Compound	System	Functional	Remark	Result
electron ionization of gaseous RuO(OH)₂ with neutral loss of RuO(OH) to leave OH⁺ and 2 free electrons	-	r²SCAN-D4//ωB97X-D3(BJ)	not checked against measurements; a ground state's spin is unsure	Eth (thermochemical, 0 K) 16.79 eV
rock salt-type Al₀.₇₅Sc₀.₂₅N:Ga (25% of cations)	stress-free, Al₂₄Sc₁₂Ga₁₂N₄₈ SQS supercell, one configuration	HSE06 on r²SCAN+rVV10 geometries	the same calculation in r2SCAN+rVV10 missed its lab check	E − Ewz 301.9 meV per formula unit